{"formula": "gas-phase reaction Sb(OtBu)3 → Sb(OtBu)2 + OtBu", "xc": "CCSD(T)//PBE0-D3(BJ)", "remark": "not checked against measurements", "BDE_298 [kJ/mol]": 330.8}
{"formula": "the gas-phase reaction SiCl3(hmds) → SiCl3 + hmds", "case": "hmds: bis(trimethylsilyl)amido", "xc": "CCSD(T)//PBE0-D3(BJ)", "remark": "not checked against measurements", "BDE_298 [kJ/mol]": 476.3}
{"formula": "gas-phase reaction Y(nPr)3 → Y(nPr)2 + nPr", "xc": "ωB97M(2)//PBE0-D3(BJ)", "remark": "not checked against measurements", "BDE_298 [kJ/mol]": 278.4}
{"formula": "gas-phase reaction AsH2(NHMe) → AsH2 + NHMe", "xc": "CCSD(T)//PBE0-D3(BJ)", "remark": "not checked against measurements", "BDE_298 [kJ/mol]": 247.9}